Computed values

Calculations on Sr7H12Cl2 (P-6) with DFT (r2SCAN) yield a vibrational free energy at 50 K of 98 meV/atom, a vibrational free energy at 100 K of 95 meV/atom, a vibrational free energy at 200 K of 85 meV/atom, a vibrational free energy at 298 K of 69 meV/atom, a vibrational free energy at 600 K of -10 meV/atom and a vibrational free energy at 1000 K of -164 meV/atom.
Calculations on Ba3MgGe2 (Ibam) with DFT (r2SCAN) yield a vibrational free energy at 50 K of 18 meV/atom, a vibrational free energy at 100 K of 10 meV/atom, a vibrational free energy at 200 K of -20 meV/atom, a vibrational free energy at 298 K of -62 meV/atom, a vibrational free energy at 600 K of -234 meV/atom and a vibrational free energy at 1000 K of -523 meV/atom.
Calculations on monoclinic NbSb2 (niobium diantimonide) (C2/m) with DFT (r2SCAN) yield a vibrational free energy at 50 K of 28 meV/atom, a vibrational free energy at 100 K of 25 meV/atom, a vibrational free energy at 200 K of 5 meV/atom, a vibrational free energy at 298 K of -26 meV/atom, a vibrational free energy at 600 K of -163 meV/atom and a vibrational free energy at 1000 K of -404 meV/atom.
Calculations on tetragonal CaMg14CoO16 (P4/mmm) with r²SCAN+U yield a vibrational free energy at 50 K of 71 meV/atom, a vibrational free energy at 100 K of 70 meV/atom, a vibrational free energy at 200 K of 65 meV/atom, a vibrational free energy at 298 K of 54 meV/atom, a vibrational free energy at 600 K of -17 meV/atom and a vibrational free energy at 1000 K of -167 meV/atom.
With DFT (r2SCAN), we obtain for monoclinic SrCaYRuO6 (Pc) a vibrational free energy at 50 K of 59 meV/atom, a vibrational free energy at 100 K of 57 meV/atom, a vibrational free energy at 200 K of 47 meV/atom, a vibrational free energy at 298 K of 29 meV/atom, a vibrational free energy at 600 K of -64 meV/atom and a vibrational free energy at 1000 K of -244 meV/atom.
Calculations on famatinite (Cu3SbS4) with DFT (r2SCAN) yield a vibrational free energy at 50 K of 34 meV/atom, a vibrational free energy at 100 K of 30 meV/atom, a vibrational free energy at 200 K of 11 meV/atom, a vibrational free energy at 298 K of -19 meV/atom, a vibrational free energy at 600 K of -151 meV/atom and a vibrational free energy at 1000 K of -386 meV/atom.
Calculations on Ba3CaSn2 (Ibam) with DFT (r2SCAN) yield a vibrational free energy at 50 K of 14 meV/atom, a vibrational free energy at 100 K of 4 meV/atom, a vibrational free energy at 200 K of -30 meV/atom, a vibrational free energy at 298 K of -77 meV/atom, a vibrational free energy at 600 K of -264 meV/atom and a vibrational free energy at 1000 K of -572 meV/atom.
Calculations on cubic Ba2CrTaO6 (Fm-3m) with r²SCAN+U yield a vibrational free energy at 50 K of 60 meV/atom, a vibrational free energy at 100 K of 58 meV/atom, a vibrational free energy at 200 K of 48 meV/atom, a vibrational free energy at 298 K of 30 meV/atom, a vibrational free energy at 600 K of -63 meV/atom and a vibrational free energy at 1000 K of -242 meV/atom.
Calculations on monoclinic Ba2YFeO5 (P2_1/c) with r²SCAN+U yield a vibrational free energy at 50 K of 50 meV/atom, a vibrational free energy at 100 K of 47 meV/atom, a vibrational free energy at 200 K of 32 meV/atom, a vibrational free energy at 298 K of 9 meV/atom, a vibrational free energy at 600 K of -102 meV/atom and a vibrational free energy at 1000 K of -306 meV/atom.
Calculations on cubic KSi (potassium silicide) (P-43n) with DFT (r2SCAN) yield a vibrational free energy at 50 K of 31 meV/atom, a vibrational free energy at 100 K of 26 meV/atom, a vibrational free energy at 200 K of 3 meV/atom, a vibrational free energy at 298 K of -29 meV/atom, a vibrational free energy at 600 K of -173 meV/atom and a vibrational free energy at 1000 K of -421 meV/atom.
Calculations on monoclinic Hf2TiNi2Pd2As4 (Pm) with DFT (r2SCAN) yield a vibrational free energy at 50 K of 31 meV/atom, a vibrational free energy at 100 K of 27 meV/atom, a vibrational free energy at 200 K of 9 meV/atom, a vibrational free energy at 298 K of -21 meV/atom, a vibrational free energy at 600 K of -154 meV/atom and a vibrational free energy at 1000 K of -390 meV/atom.
With r²SCAN+rVV10, we obtain for triclinic Cs4Ga2Se5 (P-1) a vibrational free energy at 50 K of 18 meV/atom, a vibrational free energy at 100 K of 9 meV/atom, a vibrational free energy at 200 K of -24 meV/atom, a vibrational free energy at 298 K of -68 meV/atom, a vibrational free energy at 600 K of -248 meV/atom and a vibrational free energy at 1000 K of -545 meV/atom.
With DFT (r2SCAN), we obtain for tetragonal MnCo3Al2 (P4/mmm) a vibrational free energy at 50 K of 48 meV/atom, a vibrational free energy at 100 K of 47 meV/atom, a vibrational free energy at 200 K of 37 meV/atom, a vibrational free energy at 298 K of 19 meV/atom, a vibrational free energy at 600 K of -79 meV/atom and a vibrational free energy at 1000 K of -266 meV/atom.
Calculations on monoclinic K2(HF)4(HF2)F (P2_1/c) with DFT (r2SCAN) yield a vibrational free energy at 50 K of 123 meV/atom, a vibrational free energy at 100 K of 120 meV/atom, a vibrational free energy at 200 K of 107 meV/atom, a vibrational free energy at 298 K of 86 meV/atom, a vibrational free energy at 600 K of -7 meV/atom and a vibrational free energy at 1000 K of -178 meV/atom.
Calculations on tetragonal ZnGa2SiAs4 (I-42m) with DFT (r2SCAN) yield a vibrational free energy at 50 K of 36 meV/atom, a vibrational free energy at 100 K of 33 meV/atom, a vibrational free energy at 200 K of 16 meV/atom, a vibrational free energy at 298 K of -11 meV/atom, a vibrational free energy at 600 K of -136 meV/atom and a vibrational free energy at 1000 K of -361 meV/atom.
With DFT (r2SCAN), we obtain for ScFe2Si2 (Pbcm) a vibrational free energy at 50 K of 51 meV/atom, a vibrational free energy at 100 K of 50 meV/atom, a vibrational free energy at 200 K of 40 meV/atom, a vibrational free energy at 298 K of 22 meV/atom, a vibrational free energy at 600 K of -73 meV/atom and a vibrational free energy at 1000 K of -256 meV/atom.
With r²SCAN+U, we obtain for double perovskite Ca2CoWO6 a vibrational free energy at 50 K of 63 meV/atom, a vibrational free energy at 100 K of 62 meV/atom, a vibrational free energy at 200 K of 53 meV/atom, a vibrational free energy at 298 K of 36 meV/atom, a vibrational free energy at 600 K of -52 meV/atom and a vibrational free energy at 1000 K of -225 meV/atom.
Calculations on rhombohedral Ti2(PO4)3 (R-3c) with DFT (r2SCAN) yield a vibrational free energy at 50 K of 88 meV/atom, a vibrational free energy at 100 K of 87 meV/atom, a vibrational free energy at 200 K of 79 meV/atom, a vibrational free energy at 298 K of 64 meV/atom, a vibrational free energy at 600 K of -11 meV/atom and a vibrational free energy at 1000 K of -163 meV/atom.
With r²SCAN+U, we obtain for HfMoO4 (C2/m) a vibrational free energy at 50 K of 67 meV/atom, a vibrational free energy at 100 K of 66 meV/atom, a vibrational free energy at 200 K of 57 meV/atom, a vibrational free energy at 298 K of 42 meV/atom, a vibrational free energy at 600 K of -43 meV/atom and a vibrational free energy at 1000 K of -210 meV/atom.
Calculations on Sr6Sb2AsP (P21/c) with r²SCAN+rVV10 yield a vibrational free energy at 50 K of 20 meV/atom, a vibrational free energy at 100 K of 12 meV/atom, a vibrational free energy at 200 K of -16 meV/atom, a vibrational free energy at 298 K of -56 meV/atom, a vibrational free energy at 600 K of -223 meV/atom and a vibrational free energy at 1000 K of -505 meV/atom.
With DFT (r2SCAN), we obtain for La2NSeF (C2/m) a vibrational free energy at 50 K of 38 meV/atom, a vibrational free energy at 100 K of 34 meV/atom, a vibrational free energy at 200 K of 17 meV/atom, a vibrational free energy at 298 K of -11 meV/atom, a vibrational free energy at 600 K of -138 meV/atom and a vibrational free energy at 1000 K of -364 meV/atom.
With DFT (r2SCAN), we obtain for hexagonal Sm3AgSiS7 (P6_3) a vibrational free energy at 50 K of 39 meV/atom, a vibrational free energy at 100 K of 35 meV/atom, a vibrational free energy at 200 K of 19 meV/atom, a vibrational free energy at 298 K of -8 meV/atom, a vibrational free energy at 600 K of -132 meV/atom and a vibrational free energy at 1000 K of -354 meV/atom.
With DFT (r2SCAN), we obtain for tetragonal CuIn2S4 (I-4) a vibrational free energy at 50 K of 34 meV/atom, a vibrational free energy at 100 K of 29 meV/atom, a vibrational free energy at 200 K of 9 meV/atom, a vibrational free energy at 298 K of -22 meV/atom, a vibrational free energy at 600 K of -157 meV/atom and a vibrational free energy at 1000 K of -395 meV/atom.
With r²SCAN+rVV10, we obtain for Sr5Al2As6 (Pbam) a vibrational free energy at 50 K of 27 meV/atom, a vibrational free energy at 100 K of 23 meV/atom, a vibrational free energy at 200 K of 1 meV/atom, a vibrational free energy at 298 K of -31 meV/atom, a vibrational free energy at 600 K of -174 meV/atom and a vibrational free energy at 1000 K of -423 meV/atom.